Calculated properties

## Ge(111), with one H on each top Ge atom, etch step (*Ge)GeH2F + H(g) → *Ge• + GeH3F(g) (H• breaking the last Ge-Ge back bond), 1.25 nm² cell
r2SCAN+rVV10 results
r(Ge-H) at the TS, bond formed: 1.98 Å
Ge···Ge separation in the transition state, a bond that is broken: 2.47 Å
lower-bound estimate of the imaginary harmonic frequency at the transition state: 405 cm^-1